{"formula": "clean Ge(111)-2×2 with adatoms", "case": "neutral Se atom on Ge's site, 1.66 nm² cell", "xc": "r2SCAN+rVV10", "remark": "the dopant has lost some of that site's bonds", "mean length of the Se atom's bonds to the host (in an adatom's place) [Å]": 2.70, "mean Se–host bond length with Se one atomic layer below the topmost layer [Å]": 2.53}